Computed values

Compound  Symmetry  Method  Atomic volume [Å³/atom]
tetragonal Cs₂BaPtO₄  I4̄m2  HSE03  20.5